Q: What does r2SCAN give for the 197Au Mössbauer resonance in Ni3AuAl2 [P4/mmm, #123]?
A: The gold quadrupole splitting Δ is -0.01 mm/s.

Task: estimate the r2SCAN result for the 197Au Mössbauer spectrum of Mn2Pd5Au [Pbam].
Answer: gold quadrupole splitting Δ -0.88 mm/s, principal EFG component Vzz at the Au site -8.20 ×10²¹ V/m² and ηQ(Au) 0.20

Q: What does r2SCAN give for the 193Ir Mössbauer spectrum of Zr3IrGa3 [Cmcm]?
A: The iridium quadrupole splitting Δ is -1.90 mm/s, the principal EFG component Vzz at the Ir site is -12.0 ×10²¹ V/m² and the ηQ(Ir) is 0.36.

Q: What does r2SCAN give for the 193Ir Mössbauer resonance in CaLaIr [Pnma, #62]?
A: The iridium quadrupole splitting Δ is -5.74 mm/s, the principal EFG component Vzz at the Ir site is -37.2 ×10²¹ V/m² and the ηQ(Ir) is 0.01.

Task: estimate the r2SCAN result for the 197Au Mössbauer resonance in CrPd8Au2 [C2/m, #12].
Answer: gold quadrupole splitting Δ -0.11 mm/s, principal EFG component Vzz at the Au site -1.01 ×10²¹ V/m² and ηQ(Au) 0.59

Q: What does r2SCAN give for the 197Au Mössbauer spectrum of Pd6Au2Si [Amm2]?
A: The gold quadrupole splitting Δ is -0.53 mm/s, the principal EFG component Vzz at the Au site is -4.98 ×10²¹ V/m² and the ηQ(Au) is 0.14.

Q: What does r2SCAN+rVV10 give for the 197Au Mössbauer resonance in LiAuBr4 [P21/c, #14]?
A: The gold quadrupole splitting Δ is -0.35 mm/s, the principal EFG component Vzz at the Au site is -3.07 ×10²¹ V/m² and the ηQ(Au) is 0.62.

Task: estimate the r2SCAN result for the 197Au Mössbauer resonance in Ba8RhPtAu2 [P2/m, #10].
Answer: gold quadrupole splitting Δ 0.84 mm/s, principal EFG component Vzz at the Au site 7.63 ×10²¹ V/m² and ηQ(Au) 0.47